Computed values

| Crystal | Space group | System | Method | Remark | Calculated energy gap [eV] |
|---|---|---|---|---|---|
| monoclinic MoSTe | C2/m | in the unit cell of HfSTe | HSE06 hybrid DFT | - | 0.00 |
| trigonal Ti6O | P-31m | +2% uniaxial strain parallel to [11-20] | HSE06 hybrid DFT | - | 0.00 |
| orthorhombic TiHfWC3 | Imm2 | - | r2SCAN meta-GGA | - | 0.00 |
| ScGaAlN3 | P3m1 | - | r2SCAN meta-GGA | - | 1.75 |
| tetragonal Ba2LaNbO6 | I4/m | - | DFT (PBEsol) | - | 3.10 |
| orthorhombic Li3Sc3Ag3Al2Ga | Imm2 | - | SCAN0 | - | 0.72 |
| tetragonal Cs2KZrOH5 | I4mm | -1% uniaxial strain parallel to [100] | HSE06 hybrid DFT | - | 3.07 |
| beta-aluminium titanate | - | - | B3LYP | - | 5.01 |
| hexagonal LaPdSi | P-6m2 | -2.4% uniaxial strain parallel to [1-100] | HISS+SOC | - | 0.00 |
| tetragonal MgGa2PbN4 | I-42m | - | HSE06 hybrid DFT | - | 1.60 |
| CdY2ScN | P4/mmm | on the lattice of MgY2ScN | sX-LDA | - | 0.00 |
| trigonal WPtS3Te | P3m1 | - | r2SCAN+rVV10 | - | 0.00 |
| cubic PtIn2 | Fm-3m | - | BLYP | - | 0.00 |
| orthorhombic GaB4P4Sb | Imm2 | - | HISS | doubtful | 0.67 |
| monoclinic CdHg3O4 | Pm | - | HSEsol+SOC | - | 1.32 |
| trigonal Lu2AuCuGe2 | P3m1 | - | r2SCAN meta-GGA | - | 0.00 |